Computed values

CdRb$_4$P$_2$ (R$\bar{3}$m) by hybrid DFT (HSE06) -> elastic Debye temperature 149.4 K
RhZr$_2$Hf (P4/mmm) by hybrid DFT (HSE06) -> elastic Debye temperature 267.3 K
Al$_2$TiSi (I4/mmm) by hybrid DFT (HSE06) -> elastic Debye temperature 687.3 K
La$_2$SrTe$_2$F$_4$ (I4/mmm) by DFT (PBEsol) -> elastic Debye temperature 305.5 K
Sc4Sb2AsTe (Cmmm) by DFT (PBEsol) -> elastic Debye temperature 327.4 K
Mg$_4$Se$_3$Te (R3m) by DFT (PBEsol) -> elastic Debye temperature 222.4 K
TlKH$_2$Br$_4$ (I422) by DFT (PBEsol) -> elastic Debye temperature 143.3 K
LaPtTe (P-6m2) by HSE12 -> elastic Debye temperature 239.7 K
Si2TeS3 (C2) by PET-OMAD-S (machine-learned potential) -> elastic Debye temperature 250.6 K
InRhCuHf (F$\bar{4}$3m) by DFT (PBEsol) -> elastic Debye temperature 257.2 K
CdCaOTe (P6$_3$mc) by SG4 -> elastic Debye temperature 241.7 K
Zn$_5$Cd$_3$S$_6$Se$_2$ (P3m1) by DFT (PBEsol) -> elastic Debye temperature 266.6 K